Simulation summary

| formula | space group | theory | remark | result | experiment |
|---|---|---|---|---|---|
| Si4Ge7C5 | Pm, #6 | DFT (r2SCAN) | - | density 4.471 g/cm³; mean distance to the nearest neighbour 1.966 Å; lattice constant a 5.225 Å; lattice constant b 3.146 Å; lattice constant c 15.59 Å; β of the conventional cell 99.37 ° | - |
| CaAgGe | P63/mmc, #194 | DFT (r2SCAN) | - | density 5.600 g/cm³; mean distance to the nearest neighbour 2.822 Å; lattice constant a 4.562 Å; lattice constant c 7.257 Å; mean distance from the Ag site to its 3 nearest neighbours 2.634 Å | - |
| VW3S4Te4 | Pm, #6 | r2SCAN+D3(BJ) | - | density 7.893 g/cm³; mean distance to the nearest neighbour 2.492 Å; lattice constant a 5.782 Å; lattice constant b 3.342 Å; lattice constant c 13.52 Å; β of the conventional cell 90.29 ° | - |
| β-HgS | F-43m, #216 | DFT (r2SCAN) | - | density 7.381 g/cm³; mean distance to the nearest neighbour 2.571 Å; lattice constant a 5.938 Å; shortest distance from Hg to another atom 2.571 Å | density = 7730 kg/m³ (β, 298 K), a = 5.852 Å (β) |
| V5Ni | P63/mmc, #194 | DFT (PBEsol) | - | density 6.767 g/cm³; mean distance to the nearest neighbour 2.475 Å; lattice constant a 4.732 Å; lattice constant c 7.932 Å; mean distance from the V site to its first shell of neighbours 2.705 Å | - |
| Pd6Ni2AuSn3 | C2/m, #12 | DFT (r2SCAN) | - | density 11.59 g/cm³; mean distance to the nearest neighbour 2.753 Å; lattice constant a 9.685 Å; lattice constant b 5.656 Å; lattice constant c 6.851 Å; β of the conventional cell 90.89 ° | - |
| Ag8In2SnPbSb4 | Cmmm | DFT (r2SCAN) | - | density 8.479 g/cm³; mean distance to the nearest neighbour 2.920 Å; lattice constant a 6.356 Å; lattice constant b 11.87 Å; lattice constant c 9.891 Å; mean distance from the Ag site to its 6 nearest neighbours 2.949 Å | - |
| Ti2IrPtNi2Tl2 | P-4m2, #115 | DFT (r2SCAN) | - | density 13.35 g/cm³; mean distance to the nearest neighbour 2.723 Å; lattice constant a 4.619 Å; lattice constant c 5.885 Å; mean distance from the Tl site to its 8 nearest neighbours 2.738 Å | - |
| K4Au4SnGe | C2, #5 | DFT (r2SCAN) | - | density 6.640 g/cm³; mean distance to the nearest neighbour 2.907 Å; lattice constant a 10.79 Å; lattice constant b 6.713 Å; lattice constant c 7.966 Å; β of the conventional cell 100.3 ° | - |
| Ca10SeSTe8 | C222, #21 | DFT (PBEsol) | - | density 3.575 g/cm³; mean distance to the nearest neighbour 2.930 Å; lattice constant a 7.665 Å; lattice constant b 24.24 Å; lattice constant c 7.663 Å; mean distance from the Ca site to its 4 nearest neighbours 2.985 Å | - |
| Rh2CoGe | I4/mmm, #139 | DFT (PBEsol) | - | density 10.91 g/cm³; mean distance to the nearest neighbour 2.582 Å; lattice constant a 3.884 Å; lattice constant c 6.806 Å; mean distance from the Ge site to its 12 nearest neighbours 2.637 Å | - |
| Mn7Al2O6 | C2/m, #12 | DFT (r2SCAN) | - | density 4.835 g/cm³; mean distance to the nearest neighbour 2.062 Å; lattice constant a 17.69 Å; lattice constant b 2.915 Å; lattice constant c 7.430 Å; β of the conventional cell 106.6 ° | - |
| BaSrHgGe | P42/mmc | DFT (r2SCAN) | - | density 6.415 g/cm³; mean distance to the nearest neighbour 3.473 Å | - |
| InAl2BAs4 | Cm | DFT (r2SCAN) | - | density 4.567 g/cm³; mean distance to the nearest neighbour 2.305 Å; lattice constant a 14.69 Å; lattice constant b 3.923 Å; lattice constant c 6.813 Å; β of the conventional cell 117.4 ° | - |
| AuHg2AlS4 | I-42m, #121 | hybrid DFT (HSE06) | - | density 6.696 g/cm³; mean distance to the nearest neighbour 2.375 Å; lattice constant a 5.761 Å; lattice constant c 11.26 Å; mean distance from the Au site to its 4 nearest neighbours 2.537 Å | - |
| MoNbS4 | Pmma, #51 | r2SCAN+D3(BJ) | - | density 4.692 g/cm³; mean distance to the nearest neighbour 2.419 Å; lattice constant a 12.16 Å; lattice constant b 3.261 Å; lattice constant c 5.657 Å | - |
| MnAuNiAl | Pmmm, #47 | DFT (PBEsol) | not the ground state | density 10.50 g/cm³; mean distance to the nearest neighbour 2.658 Å; lattice constant a 3.751 Å; lattice constant b 3.766 Å; lattice constant c 3.779 Å; mean distance from the Au site to its 14 nearest neighbours 2.818 Å | - |
| RuTeSe | P2/m, #10 | DFT (r2SCAN) | - | density 8.123 g/cm³; mean distance to the nearest neighbour 2.543 Å; lattice constant a 5.162 Å; lattice constant b 3.914 Å; lattice constant c 6.235 Å; β of the conventional cell 92.98 ° | - |
| Mg2Pb2S2TeSe | Pm | hybrid DFT (HSE06) | - | density 4.813 g/cm³; mean distance to the nearest neighbour 2.588 Å; lattice constant a 6.525 Å; lattice constant b 4.404 Å; lattice constant c 8.809 Å; β of the conventional cell 90.85 ° | - |
| NaLi3Nb4O12 | Im-3m, #229 | hybrid DFT (HSE06) | - | density 4.199 g/cm³; mean distance to the nearest neighbour 2.120 Å; lattice constant a 7.832 Å; mean distance from the Li site to its 12 nearest neighbours 2.768 Å | - |
| Ge5SSe5Te4 | P3m1, #156 | r2SCAN+D3(BJ) | - | density 5.873 g/cm³; mean distance to the nearest neighbour 2.629 Å; lattice constant a 3.651 Å; lattice constant c 31.84 Å; mean distance from the Ge site to its 6 nearest neighbours 2.648 Å | - |
| CuPdAu7 | P-31m, #162 | DFT (r2SCAN) | - | density 17.12 g/cm³; mean distance to the nearest neighbour 2.801 Å; lattice constant a 4.999 Å; lattice constant c 13.88 Å | - |
| Ti2TaMoNi2 | P4mm, #99 | DFT (PBEsol) | - | density 9.567 g/cm³; mean distance to the nearest neighbour 2.575 Å; lattice constant a 3.138 Å; lattice constant c 8.640 Å; mean distance from the Ni site to its first shell of neighbours 2.672 Å | - |
| In2GeO2 | I4/mmm, #139 | DFT (r2SCAN) | - | density 6.764 g/cm³; mean distance to the nearest neighbour 2.397 Å; lattice constant a 3.820 Å; lattice constant c 11.24 Å; mean distance from the In site to its 4 nearest neighbours 2.195 Å | - |